Simulation summary

1. CuSnF6 (P-1), at 300 K: DFT (r2SCAN) median heat-carrier MFP 12 nm, median group speed of heat-conducting phonon modes 2.4 km/s, median phonon lifetime (heat-carrying modes) 4.4 ps
2. orthorhombic In2SiO5 (Pnnm, No. 58), temperature: 600 K: DFT (r2SCAN) median heat-carrier MFP 26 nm, median group speed of heat-conducting phonon modes 2.7 km/s, median phonon lifetime (heat-carrying modes) 8.0 ps
3. monoclinic SbAs2P (Pm, No. 6), temperature: 300 K: r2SCAN+rVV10 median heat-carrier MFP 27 nm, median group speed of heat-conducting phonon modes 1.8 km/s, median phonon lifetime (heat-carrying modes) 14 ps
4. hexagonal Sm3NiGaS7 (P6_3, No. 173), temperature: 600 K: DFT (r2SCAN) median heat-carrier MFP 14 nm, median group speed of heat-conducting phonon modes 2.2 km/s, median phonon lifetime (heat-carrying modes) 6.6 ps
5. orthorhombic VRhAs (Pnma, No. 62), temperature: 300 K: DFT (r2SCAN) median heat-carrier MFP 35 nm, median group speed of heat-conducting phonon modes 2.9 km/s, median phonon lifetime (heat-carrying modes) 11 ps
6. monoclinic NiGa2GeO6 (C2/c, No. 15), temperature: 300 K: r2SCAN+U median heat-carrier MFP 160 nm, median group speed of heat-conducting phonon modes 3.8 km/s, median phonon lifetime (heat-carrying modes) 33 ps
7. cubic FeTiTe (F-43m, No. 216), temperature: 600 K: DFT (r2SCAN) median heat-carrier MFP 29 nm, median group speed of heat-conducting phonon modes 3.0 km/s, median phonon lifetime (heat-carrying modes) 7.3 ps
8. monoclinic gallium selenide (C2/m, No. 12), temperature: 600 K: r2SCAN+rVV10 median heat-carrier MFP 29 nm, median group speed of heat-conducting phonon modes 1.8 km/s, median phonon lifetime (heat-carrying modes) 15 ps
9. tetragonal Sr2Ca2SbAsO (I4mm, No. 107), temperature: 300 K: r2SCAN+rVV10 median heat-carrier MFP 31 nm, median group speed of heat-conducting phonon modes 2.6 km/s, median phonon lifetime (heat-carrying modes) 11 ps
10. hexagonal lanthanum bromide (P6_3/m, No. 176), temperature: 600 K: r2SCAN+rVV10 median heat-carrier MFP 5.3 nm, median group speed of heat-conducting phonon modes 1.7 km/s, median phonon lifetime (heat-carrying modes) 2.7 ps
11. orthorhombic YCuO3 (Pnma, No. 62), temperature: 600 K: DFT (r2SCAN) median heat-carrier MFP 13 nm, median group speed of heat-conducting phonon modes 3.1 km/s, median phonon lifetime (heat-carrying modes) 3.6 ps
12. monoclinic Cu2ScO4 (C2/c, No. 15), temperature: 300 K: DFT (r2SCAN) median heat-carrier MFP 43 nm, median group speed of heat-conducting phonon modes 3.4 km/s, median phonon lifetime (heat-carrying modes) 11 ps